First-principles data

[r²SCAN+U] CsK2CeBr6 in P21/c: ΔE_hull = 35 meV/atom, density = 3.33 g/cm^3